Simulation summary

| crystal | system | method | remark | cation effective charge over the full polar displacement [e] |
|---|---|---|---|---|
| SnS-type SnGeSSe monolayer in which Ge and Se sit on the upper side and Sn and S on the lower side | relaxed from a polar start | r²SCAN+rVV10 | not checked against measurements | 4.5 |